{"formula": "Al-Mo compound Al5Mo", "sg": "R-3c", "case": "chemical (antisite) disorder, S_LRO = -0.01, versus 1 for the ordered crystal and 0 for random site occupancy", "xc": "PBEsol", "remark": "a cell changed shape, which a film might not allow", "rms displacement u_rms of atoms from their lattice sites [Å]": 0.15, "largest principal strain against the perfect crystal at equal volume (in any cell, uncertain by up to 2 points) [%]": 4.8}
{"formula": "Zn and Zr co-doped wurtzite AlN (12.5% and 12.5% of cation sites, respectively)", "case": "zero stress, one Al36Zn6Zr6N48 special quasirandom structure (SQS)", "xc": "r²SCAN+rVV10", "crystallographic density [g/cm^3]": 4.020, "effective polar optical phonon frequency in the plane normal to c [1/cm]": 604, "effective IR-active phonon frequency for E ∥ c [1/cm]": 464}
{"formula": "amorphous SiO2 (densified)", "case": "one Xe atom, static geometry at the minimum-energy site of one simulation cell, centre 2.95 Å from the closest atom of the guest-free glass, closest contact Xe···O = 3.15 Å", "xc": "r²SCAN+rVV10", "remark": "the glass is a bond-switching model", "QTAIM charge of Xe [e]": 0.05, "max. atomic displ. (host atoms) [Å]": 0.21, "glass strain energy [eV]": 0.08}
{"formula": "H interstitial in 2:3:1 (In:Ga:Zn) amorphous In-Ga-Zn oxide", "case": "structure 3, 174 atoms per cell", "xc": "DD-PBE0 + transition-state theory with r²SCAN prefactors", "remark": "a learned potential made the glass; the activation energy is too high, to judge by measurements", "E_a of defect diffusion in charge state +1, 100–400 °C [eV]": 1.16, "log10 of the diffusion prefactor in cm²/s (charge +1, 100 to 400 °C)": -1.6}
{"formula": "AlFI(ads) → AlI(ads) + F(ads) on RhAl(110) with mixed Al/Rh termination", "xc": "harmonic transition-state theory on RPBE//rev-vdW-DF2", "log10 k_b (s⁻¹ per site, unit coverages) at 300 °C": 10.4}
{"formula": "antiparallel bilayer of PtS2 with its upper layer shifted 1/6 of the cell's long diagonal from AbC CbA stacking", "case": "under a vertical pressure of 1 GPa, sites lettered from the bottom, anions in capitals, AbC AcB is at 1/3", "xc": "r²SCAN+rVV10", "remark": "not checked against measurements", "total energy (enthalpy) minus that of the AbC AcB stacking [meV per unit cell]": 98.17, "vdW gap d_vdW (atomic plane to atomic plane) [Å]": 3.246, "electrostatic potential offset between vacuum plateaus (top minus bottom) [mV]": 19.8}
{"formula": "second intermediate in the aqueous cleavage of the Si-H bond of Si(OSiH3)3-H (a cluster model of silicon's native oxide) by NH2O⁻", "case": "3 further explicit waters, etchant at 1 mol/L, associative path; at this point: adduct", "xc": "B3LYP-D4/C-PCM", "length of the Si–H bond to the leaving group [Å]": 1.543}
{"formula": "amorphous InZnO_x (In/Zn = 1/3)", "case": "O atom (bonded to 1 In and 3 Zn at 1.97 to 2.22 Å), quenched, defect-free, sample ID 1", "xc": "r²SCAN with semicore states", "remark": "such values missed their lab check; a learned potential made the glass", "electric quadrupole coupling constant C_Q of the O-17 nucleus [MHz]": 2.58}
{"formula": "TiN", "sg": "Fm-3m", "case": "in tension along [100], other stresses relaxed", "xc": "r²SCAN", "E_strain at tensile strain ε = 1% [meV per atom]": 1.7, "E_strain at tensile strain ε = 2.5% [meV per atom]": 9.8, "E_strain at tensile strain ε = 5% [meV per atom]": 35.1, "E_strain at tensile strain ε = 7.5% [meV per atom]": 71.4}
{"formula": "PH3(ad) → PH2(ad) + H(ad) on β-Mo2N(001) (Mo/N-terminated)", "xc": "harmonic transition-state theory on RPBE//rev-vdW-DF2", "remark": "the saddle is mainly another motion than the bond's breaking", "lg(k_fwd/s⁻¹) at 200 °C": 10.2, "lg(k_fwd/s⁻¹) at 300 °C": 10.5, "lg(k_fwd/s⁻¹) at 400 °C": 10.6, "log10 k_b (s⁻¹ per site, unit coverages) at 300 °C": 3.9, "log10 of the reaction probability per gas-surface collision at 300 °C": -0.1}
{"formula": "the reaction H2* → 2 H* on Mo(110) precovered with 2.3 PhEt per nm²", "case": "1.75 nm² cell, PhEt: ethylbenzene", "xc": "rev-vdW-DF2", "d_TS(H–H) of the breaking bond [Å]": 1.06, "abs(ν_imag) at the TS, rigid slab [1/cm]": 713, "net Bader charge of the adsorbate at the transition state [e]": -0.34, "ZPE difference between transition state and initial state [eV]": -0.07}
{"formula": "hydroxyl-terminated α-Al2O3(0001), 15.3 bridging OH per nm²", "case": "reaction O-H* + SiH4 → O-SiH3* + H2 (first ligand exchange), in-plane supercell area 1.37 nm²", "xc": "r²SCAN+rVV10", "Bader atomic charge Q(Si) of the reacting atom in the transition-state structure [e]": 2.90}
{"formula": "single Mo adatom on Cu(111) with Ni in a quarter of its top layer", "xc": "transition-state theory on r²SCAN+rVV10", "remark": "not checked against measurements; the added element's arrangement is assumed", "hop frequency per pathway in the easiest direction at 25 °C [s⁻¹]": 470000, "hop frequency per pathway in the easiest direction at 100 °C [s⁻¹]": 9.1e+06, "hop frequency per pathway in the easiest direction at 250 °C [s⁻¹]": 2.7e+08, "hop frequency per pathway in the easiest direction at 400 °C [s⁻¹]": 1.8e+09}
{"formula": "amorphous In-Ga-Zn oxide (In:Ga:Zn = 5:1:6)", "case": "Zn atom (bonded to 4 O; 2.91 Å from the defect) at interstitial H (charge -1; as H on metal; nearest metals In at 1.9 Å, In at 2.0 Å, In at 2.2 Å, Zn at 2.9 Å and In at 3.5 Å)", "xc": "r²SCAN", "remark": "such values missed their lab check; a learned potential made the glass; usually not the lowest form at this charge; includes a lasting rearrangement of the glass", "C_Q(⁶⁷Zn) [MHz]": -10.3, "asymmetry parameter η of the electric field gradient tensor": 0.61}
{"formula": "decomposition of surface-bound CH3CH(CH3)CH2CH(CH3)CH3 to surface-bound CH3CH(CH3)CH2C(CH3)CH3 and hydrogen adatom on Ru(0001)", "xc": "harmonic transition-state theory on rev-vdW-DF2", "remark": "this method missed its lab check on barriers", "lg(k_fwd/s⁻¹) at 200 °C": 5.1, "lg(k_fwd/s⁻¹) at 300 °C": 6.4, "lg(k_fwd/s⁻¹) at 400 °C": 7.3, "log10 k_b (s⁻¹ per site, unit coverages) at 300 °C": 6.5, "log10 of the reaction probability per gas-surface collision at 300 °C": -3.3}
{"formula": "gas-phase ion-pair formation e⁻ + SiMe3(SMe) → SiMe3⁺ + SMe⁻ + e⁻", "xc": "PBE0-D3(BJ)//ωB97X-D3(BJ)", "remark": "not checked against measurements", "thermodynamic threshold energy at 0 K [eV]": 8.28}
{"formula": "amorphous GaZnO_x (Ga/Zn = 5/1)", "case": "O atom (neighbours Ga at 1.86 Å (which has 4 O), Ga at 1.90 Å (5 O), Ga at 1.90 Å (5 O); 2.41 Å from the defect) at interstitial H (charge -1; as H on metal; nearest metals Ga at 1.5 Å, Ga at 1.8 Å, Ga at 3.0 Å, Ga at 3.1 Å and Ga at 3.2 Å)", "xc": "r²SCAN", "remark": "not checked against measurements; a learned potential made the glass; usually not the lowest form at this charge; without the cell's charged background, about 0.2 eV higher per unit of positive charge; with the core hole its sign may differ", "O 1s BE shift (initial state only) vs. mean O BE of the defect-free film [eV]": -0.58, "initial-state O 1s core-level shift (CLS) from the same atom's binding energy in the pristine structure [eV]": -0.85}
{"formula": "Cu diffusion along the Σ7 (321)[-111] symmetric tilt grain boundary in fcc Al", "xc": "RPBE", "remark": "the same calculation in r2SCAN missed its lab check", "solute segregation energy from the preferred site in bulk aluminum (negative for binding) [eV]": -0.35}
{"formula": "third transition state in the aqueous cleavage of the Si-O bond of Si(OH)2-O in the ring Si(OH)2O(SiH2O)2 (a cluster model of strained SiO2) by HF with H3O⁺", "case": "3 further explicit waters, etchant at 1 mol/L, its parts already together, associative path; at this point: Si-O breaks", "xc": "B3LYP-D4/C-PCM", "length of the Si–O bond to the leaving group [Å]": 2.177, "imaginary frequency magnitude [1/cm]": 92}
{"formula": "H + SiH(CH3)3 → H2 + SiH(CH2)(CH3)2 (abstraction, gas phase)", "xc": "ωB97X-D3(BJ)", "entropy of activation at 298 K and 1 bar (doublet pathway, from separated reactants) [J/(mol K)]": -87.6, "ΔE_ZPE (doublet TS minus separated reactants) [kJ mol⁻¹]": -6.0}
{"formula": "solid Al2(C6H11O)2Cl4 (C6H11O has SMILES [O-]C1CCCCC1)", "case": "molecular solid, space group: P-1, formula units per primitive cell: 1", "xc": "r²SCAN-D4//rev-vdW-DF2", "remark": "the same calculation in rev-vdW-DF2 missed its lab check on differences between like compounds; melting and decomposition are ignored; this method overstates metal-organics' vapor pressures, on average over tenfold", "log10 vapour pressure (Pa) at 25 °C": -3.4, "log10 vapour pressure (Pa) at 150 °C": 2.9, "log10 vapour pressure (Pa) at 200 °C": 4.4, "log10 vapour pressure (Pa) at 250 °C": 5.7, "equilibrium sublimation temperature at p = 1 Torr [K]": 403}
{"formula": "Si(100)-(2×1), with one OH and one H on each dimer, and every OH on the same side of the row", "case": "C atom (in C5H8O2; bonded to 3 H and C; one of 2 alike) of reacted acetylacetone (enol) (inserted into a surface Si-Si bond), coverage 0.85 per nm²", "xc": "r²SCAN on r²SCAN+rVV10 geometries", "remark": "other products may be lower", "Bader charge on C in the ground state [e]": 0.02, "Bader atomic charge q(C) in the core-hole final state, hole charge counted [e]": -1.09, "gain in QTAIM electron population of the adsorbate due to the core hole (exaggerates the charge transfer)": 0.21, "highest minus lowest initial-state C 1s core-level shift (CLS) among like atoms [eV]": 0.16}
{"formula": "one added water molecule (whole or as two hydroxyls) in amorphous InGaZnO4 (cooled at 3 K/ps)", "case": "at a site beside a void where it rests at charge 0 as two hydroxyls, with O bonded to Zn at 1.94 Å, Zn at 2.10 Å, In at 2.24 Å, and O bonded to Zn at 2.13 Å, In at 2.23 Å, In at 2.26 Å, Fermi level at the conduction band minimum, against water vapour", "xc": "DD-PBE0", "remark": "a learned potential made the glass; not checked against measurements, and a related check on crystals missed; without dispersion; one site in one model", "formation energy in charge state 0 [eV]": -0.78}
{"formula": "amorphous HfF4 (a-HfF4)", "case": "reaction Hf* + F* + Hhfac(g) → Hf(hfac)* + HF(g) at a top Hf atom (originally bonded to 6 F), 1.39 nm² slab cell", "xc": "ωB97M-V//r²SCAN+rVV10", "remark": "not checked against measurements; one site of one small amorphous model", "reaction energy of ligand uptake [eV]": -0.68}
{"formula": "the gas-phase dissociative electron attachment e⁻ + Ir(iPr-amd)(CO)2 → Ir(iPr-amd)(CO)⁻ + CO", "case": "iPr-amd: N,N'-diisopropylacetamidinato", "xc": "ωB97M-V//ωB97X-D3(BJ)", "remark": "not checked against measurements", "thermodynamic threshold energy at 0 K [eV]": 1.54}
{"formula": "splitting of adsorbed cyclo[CH(SiCl2)CHCHCHCH] into adsorbed Cp and adsorbed SiCl2 on the Si-terminated (111) facet of CoSi2", "xc": "RPBE//rev-vdW-DF2", "remark": "not checked against measurements", "reaction energy for separately adsorbed reactants and products [eV]": -0.17}
{"formula": "adsorbate-free Rh (111) facet", "case": "reacted O3 (split into O (on Rh) and O2 (on Rh)), surface coverage 1.01 nm⁻²", "xc": "r²SCAN on r²SCAN+rVV10 geometries", "remark": "other products may be lower", "work function (WF) of the surface with the adsorbed species [eV]": 5.56}
{"formula": "Ge(100)(2×1)-H, one H atop each dimer atom", "case": "etch step (*Ge)2(*GeH)GeH + N2O(g) → (*Ge)(*GeH)GeH-O-*Ge + N2(g) (N2O inserting O into the Ge-Ge back bond), 1.28 nm² slab cell", "xc": "r²SCAN+rVV10", "zero-point energy change upon adsorption prior to reaction [eV]": 0.02}
{"formula": "AlN (aluminum nitride)", "case": "Ta substitutional on Al", "xc": "r²SCAN", "nearest-neighbor Ta-N distance (charge state +1) [Å]": 1.97, "tantalum displacement from the lattice site in the +1 charge state [Å]": 0.18, "nearest-neighbor Ta-N distance (charge state 0) [Å]": 2.06, "tantalum displacement from the lattice site in the 0 charge state [Å]": 0.31, "nearest-neighbor Ta-N distance (charge state -1) [Å]": 2.08, "tantalum displacement from the lattice site in the -1 charge state [Å]": 0.27}
{"formula": "GaN (gallium nitride)", "sg": "F-43m", "case": "slip by 1/6[11-2] on the (111) plane, glide-set slip next to an existing ISF, twinning path", "xc": "r²SCAN", "Burgers vector magnitude of the slip [Å]": 1.837}
{"formula": "gaseous CoMe2", "case": "name: dimethylcobalt", "xc": "binary-encounter-Bethe (BEB) theory on Hartree-Fock orbitals with an ωB97M-V threshold", "remark": "not checked against measurements; its ionization threshold is unsure; Hartree-Fock's electronic state may differ from DFT's", "Maxwellian electron-impact ionization rate coefficient at T_e = 2 eV [m³/s]": 2.8e-16, "Maxwellian electron-impact ionization rate coefficient at T_e = 3 eV [m³/s]": 2.1e-15, "Maxwellian electron-impact ionization rate coefficient at T_e = 5 eV [m³/s]": 1.3e-14, "Maxwellian electron-impact ionization rate coefficient at T_e = 10 eV [m³/s]": 6.6e-14}
{"formula": "aqueous complex formation ([Cu(H2O)6]^2+ + C4H5NO4^2- = [Cu(C4H5NO4)(H2O)3] + 3 H2O)", "case": "ligand, in any protonation state: iminodiacetate", "xc": "r²SCAN-D4/SMD//B3LYP-D4 with no outer waters", "remark": "the same calculation in ωB97M-V/SMD missed its lab check; the method's mean absolute error on like measurements is 8.8 log units", "lg K for complex formation at 25 °C": 28.9}